low-temperature orthorhombic NiLa<sub>2</sub>O<sub>4</sub> | r²SCAN (remark: doubtful: it includes the strain energy of another functional's geometry) | E<sub>f</sub> -2.97 eV atom⁻¹
PdPt<sub>5</sub>Te<sub>9</sub>S<sub>3</sub> [Cm, no. 8] | rev-vdW-DF2 | E<sub>f</sub> -0.33 eV atom⁻¹
Mo2STe3 [C2/m] | LDA (remark: doubtful: it includes the strain energy of another functional's geometry) | E<sub>f</sub> -0.46 eV atom⁻¹
Ba2GaSn6 [Fm-3m] | PBEsol | E<sub>f</sub> -0.42 eV atom⁻¹
YbPd2Si [Pnma] | PBEsol | E<sub>f</sub> -0.92 eV atom⁻¹
CaCs<sub>2</sub>ClI<sub>3</sub> [Immm, no. 71] | SevenNet-l3i5 (machine-learned potential) | E<sub>f</sub> -1.85 eV atom⁻¹
Ag<sub>5</sub>Zr [C2/m, no. 12] | HSE06 (remark: doubtful: it includes the strain energy of another functional's geometry) | E<sub>f</sub> 0.03 eV atom⁻¹
IrTaSr [P4/nmm, no. 129] | PBEsol | E<sub>f</sub> -0.32 eV atom⁻¹
ordered Zn<sub>0.5</sub>Cd<sub>0.25</sub>Hg<sub>0.25</sub>Te [I-42m, no. 121] | OFR2 (remark: doubtful: it includes the strain energy of another functional's geometry) | E<sub>f</sub> -0.39 eV atom⁻¹
W<sub>5</sub>Nb<sub>2</sub>Al [Pm, no. 6] | MACE-MPA-0 (machine-learned potential) | E<sub>f</sub> 0.01 eV atom⁻¹
CASN [P2<sub>1</sub>, no. 4] | PBEsol | E<sub>f</sub> -1.42 eV atom⁻¹
Mn<sub>6</sub>V<sub>5</sub>Ge [Cmmm, no. 65] | r2SCAN+rVV10 (remark: doubtful: it includes the strain energy of another functional's geometry) | E<sub>f</sub> -0.29 eV atom⁻¹
Zn<sub>6</sub>Te<sub>5</sub>S [P31m, no. 157] | LDA (remark: doubtful: it includes the strain energy of another functional's geometry) | E<sub>f</sub> -0.32 eV atom⁻¹
Sn<sub>2</sub>SrAs<sub>2</sub> [R-3m, no. 166] | PBEsol | E<sub>f</sub> -0.57 eV atom⁻¹
In4AlGaP4Sb2 [Cm, monoclinic] | PBEsol (remark: doubtful: it relaxed to a cell whose proportions differ from the given one's by over 8%) | E<sub>f</sub> -0.20 eV atom⁻¹
YSI [Pmmn, no. 59] | rVV10 | E<sub>f</sub> -2.08 eV atom⁻¹
Mo<sub>3</sub>V<sub>2</sub>Ta<sub>3</sub> [Immm, no. 71] | PBEsol | E<sub>f</sub> -0.13 eV atom⁻¹
CrW [P4/nmm, no. 129] | PBEsol | E<sub>f</sub> 0.09 eV atom⁻¹
HgCd<sub>2</sub>BeTe<sub>4</sub> [I-42m, no. 121] | MACE-MPA-0 (machine-learned potential) | E<sub>f</sub> -0.37 eV atom⁻¹
TlAuSb [Pna2<sub>1</sub>, no. 33] | vdW-DF2 | E<sub>f</sub> -0.13 eV atom⁻¹
NbZrCo<sub>4</sub>Ge<sub>4</sub> [Cmmm, no. 65] | HSE06 | E<sub>f</sub> -0.17 eV atom⁻¹
ordered Ba<sub>0.5</sub>Sr<sub>0.5</sub>Ca<sub>2</sub>PSb [I4mm, no. 107] | SCAN+rVV10 | E<sub>f</sub> -1.14 eV atom⁻¹
Au<sub>3</sub>BaGe [P4/nmm, no. 129] | PBEsol | E<sub>f</sub> -0.53 eV atom⁻¹
TaSn2Se6 [C2/m] | rVV10 | E<sub>f</sub> -0.42 eV atom⁻¹